DFT results

Task: estimate the DFT (PBE) result for SiCO4 (C2221, No. 20) (under 5 GPa).
Answer: hole effective mass (harmonic mean over directions) 1.905 m₀

Task: estimate the GFN1-xTB (tight binding) result for TiO2-II.
Answer: hole effective mass (harmonic mean over directions) 1.050 m₀
In experiments on TiO2 (anatase, I41/amd), the hole mass is 0.8 m_e (298 K).

Task: estimate the DFT (PBE) result for BeHg2Mg2Te5 (R3m) (remark: doubtful: the gap is so narrow that the bands may be inverted).
Answer: hole effective mass (harmonic mean over directions) 0.094 m₀

Q: What does AM05 give for AlBN2 (P3m1, No. 156) (under 16 GPa)?
A: The hole effective mass (harmonic mean over directions) is 0.907 m₀.

Q: What does r2SCAN+rVV10 give for B2NAs (P-6m2) (on the lattice of B2NP)?
A: The hole effective mass (harmonic mean over directions) is 0.060 m₀.

Q: What does DFT (LDA) give for ordered W0.5Mo0.5SeTe (P-6m2, No. 187)?
A: The hole effective mass (harmonic mean over directions) is 0.589 m₀.

Q: What does GFN1-xTB (tight binding) give for ordered Zr0.25Ti0.75O2 (Cm, No. 8) (biaxial ε_∥ = +1.6%, (100) plane) (remark: doubtful)?
A: The hole effective mass (harmonic mean over directions) is 3.635 m₀.

Task: estimate the DFT (r2SCAN) result for ordered Cd0.75Zn0.25Te (Cm, No. 8) (biaxial ε_∥ = +1.5%, (001) plane).
Answer: hole effective mass (harmonic mean over directions) 0.271 m₀, strain energy per atom 2.548 meV per atom and average of the two in-plane principal stresses (tension taken as positive) 0.870 GPa

Q: What does DFT (PBE) give for HfSiO4 (Fmmm, No. 69) (remark: doubtful)?
A: The hole effective mass (harmonic mean over directions) is 1.791 m₀.

Q: What does DFT (PBEsol) give for PbSi5N8 (Pm, No. 6) (remark: doubtful)?
A: The hole effective mass (harmonic mean over directions) is 2.055 m₀.

Q: What does DFT (PBE) give for ordered CuGa0.5Al0.5Se2 (I-4, No. 82) (-1.5% strain along [001], no Poisson relaxation)?
A: The hole effective mass (harmonic mean over directions) is 0.202 m₀.

Q: What does DFT (r2SCAN) give for Al3P2As (P3m1, No. 156)?
A: The hole effective mass (harmonic mean over directions) is 0.335 m₀, the Hill shear modulus is 49.33 GPa, the Young's modulus (Voigt–Reuss–Hill average) is 124.1 GPa, the single-crystal elastic constant C11 is 160.6 GPa and the single-crystal elastic constant C12 is 52.87 GPa.

Task: estimate the GLLB-SC result for K2PtC2 (P-3m1, No. 164) (uniaxial strain ε = +2% along [11-20]) (remark: doubtful).
Answer: hole effective mass (harmonic mean over directions) 0.579 m₀

Task: estimate the DFT (PBE) result for CaMgF4 (Cmc21, No. 36) (under 8 GPa) (remark: doubtful).
Answer: hole effective mass (harmonic mean over directions) 2.916 m₀

Task: estimate the non-SCC DFTB+LJ (tight binding) result for an atomically thin sheet of MoS2 (uniaxial strain of +1% parallel to the shortest primitive vector).
Answer: hole effective mass (harmonic mean over directions) 0.672 m₀, strain energy per atom 1.334 meV per atom and 2D uniaxial stress σ (positive in tension) 1.378 N/m

Task: estimate the rSCAN result for ordered Ga0.75Al0.25P (P3m1, No. 156).
Answer: hole effective mass (harmonic mean over directions) 0.308 m₀

Task: estimate the DFT (PBEsol) result for ordered Ba0.5Sr0.5TiO3 (P4/mmm, No. 123) (applied [110]–[001] shear of +4.5%) (remark: doubtful).
Answer: hole effective mass (harmonic mean over directions) 1.163 m₀

Q: What does LAK give for ordered Ge0.75Si0.25O2 (C2/m, No. 12) (+2% strain along [001], no Poisson relaxation)?
A: The hole effective mass (harmonic mean over directions) is 1.373 m₀, the strain energy per atom is 3.047 meV per atom and the axial stress under uniaxial loading (tensile positive) is 7.166 GPa.

Task: estimate the DFT (PBEsol) result for anti-bixbyite Be3P2.
Answer: hole effective mass (harmonic mean over directions) 0.252 m₀

Q: What does DFT (PBEsol) give for alpha-quartz SiO2 (P3221, No. 154) (biaxial ε_∥ = +1.2%, (0001) plane) (remark: doubtful)?
A: The hole effective mass (harmonic mean over directions) is 3.370 m₀.

Task: estimate the PBE+D3(BJ) result for MoSeTe (P63mc, No. 186).
Answer: hole effective mass (harmonic mean over directions) 1.082 m₀, Hill shear modulus 41.30 GPa, Young's modulus (Voigt–Reuss–Hill average) 98.52 GPa, single-crystal elastic constant C11 159.2 GPa and single-crystal elastic constant C12 34.63 GPa

Task: estimate the RPBE result for zinc-blende BeS.
Answer: hole effective mass (harmonic mean over directions) 0.460 m₀

Task: estimate the rVV10 result for GeBiSbTe4 (R-3m).
Answer: hole effective mass (harmonic mean over directions) 0.083 m₀

Task: estimate the DFT (PBE) result for Cu3In2AlO6 (C2/m, No. 12) (under biaxial strain of +3% in the (001) plane, other dimensions fixed) (remark: doubtful: the gap is so narrow that the bands may be inverted).
Answer: hole effective mass (harmonic mean over directions) 2.688 m₀